1. 4H-SiC (space group P6_3mc, No. 186), Mg replacing C, 4H polytype, quasi-cubic (k) C site, charge +2, 2 unpaired electrons, Mg relaxed off the site, no free-carrier scattering, averaged over directions: r2SCAN + T-matrix and Boltzmann transport (remark: this method missed its lab check on dopants that give free carriers; the defect's scattering is probably a little low; leaves out scattering by the defect's spin or reorientation; may not be converged in the phonon mesh) threshold defect concentration (lowering the lattice thermal conductivity at 300 K by 10%) 2.5e+18 cm⁻³, threshold defect concentration (lowering the lattice thermal conductivity at 300 K by 50%) 4.3e+19 cm⁻³
2. amorphous organosilicate dielectric (SiCOH) averaging 0.67 methyl groups per silicon atom (simulated as Si27C18O45H54), reaction Si-CH3 + H2S → Si-SH + CH4 of one molecule with one Si-CH3 bond, at one 1.83 Å bond picked for a low transition state, with the attacked Si bonded to 3 O and 1 C, and the leaving C to 3 H and 1 Si at angles of 111°, 111° and 111° to the bond: r2SCAN+rVV10 (remark: this method missed its lab check on reaction energies; the glass is a bond-switching model) reaction energy (from the free gas and the empty glass, with the by-product removed to the gas, negative if favourable) -0.65 eV
3. MoCl4* → MoCl3* + Cl* on the Si-terminated (10-11) surface of hexagonal MoSi2: optB88-vdW//rev-vdW-DF2 (remark: this method puts whole depositions too far uphill; the surface itself rearranges) reaction energy (each species adsorbed separately) -1.09 eV
4. titanium impurity in the Σ = 5 (001) twist grain boundary of bcc molybdenum, 1.01 solute atoms per nm²: RPBE (remark: the same calculation in r2SCAN missed its lab check; the solute's site lies off the boundary plane) segregation energy from its most stable site in bulk Mo (negative if bound) (most stable site) 0.12 eV
5. short-circuited Rh/o-Hf0.5Zr0.5O2/Rh heterostructure (polar Pca2_1 phase, all layers (111)-oriented), 8 cation planes thick, ordered alloy, fcc Rh strained to fit the film, abrupt single-domain model, polarization counted from cubic fluorite: PBEsol on r2SCAN+rVV10 geometries (remark: the same calculation in r2SCAN+rVV10 missed its lab check; includes any change in the interface's bonding) change in the electron barrier on polarization switching (pointing away from the electrode minus toward it) -0.10 eV
6. underdense amorphous InGaZnO4 of density 5.24 g/cm³, O atom (bonded to 2 In and 1 Ga at 1.82 to 2.14 Å), defect-free, quenched sample 3: r2SCAN with semicore states (remark: such values missed their lab check; a learned potential made the glass) quadrupole coupling C_Q of ¹⁷O 4.85 MHz
7. amorphous SiO2 with 4.1 Si-CH3 per nm², reaction HfCl4 → HfCl3* + Cl*, 1.45 nm² cell: r2SCAN+rVV10 (remark: not checked against measurements; may include the release of crowding strain; one patch of a glass that a learned potential made; the slab may have a lower form) reaction energy (from the separated reactants to the adsorbed products) -1.33 eV
8. gas-phase dissociation Zn(NHtBu)⁺ → Zn + NHtBu⁺ (rearranged): ωB97M-V//ωB97X-D3(BJ) (remark: not checked against measurements; the ion is at best metastable) dissociation energy at 0 K -1.75 eV